- AlNaGe (space group P4/nmm): LAK (remark: doubtful) density of states within about 0.2 eV of the Fermi level 0.088 states/eV per atom
- MoTiN (space group P3m1): RPBE density of states within about 0.2 eV of the Fermi level 0.401 states/eV per atom, mean Fermi velocity 4.917 10⁵ m/s, Drude plasma energy (mean over directions) 4.871 eV, Drude plasma energy (in the basal plane) 4.763 eV, Drude plasma energy (along c) 5.079 eV, resistivity times mean free path, ρλ (mean over directions) 11.40 10⁻¹⁶ Ω m²
- Ti2WTa (space group F-43m): r2SCAN density of states within about 0.2 eV of the Fermi level 1.030 states/eV per atom, mean Fermi velocity 4.435 10⁵ m/s, spin polarisation near the Fermi level 23.68 %, largest spin moment on one atom 0.975 μB
- bcc Nb, at 15 GPa: RPBE density of states within about 0.2 eV of the Fermi level 1.352 states/eV per atom, mean Fermi velocity 6.173 10⁵ m/s